Computed values

[rSCAN] Cr5NbC6 (Pmmm) (remark: doubtful): magnetic moment = 0.81 μB per atom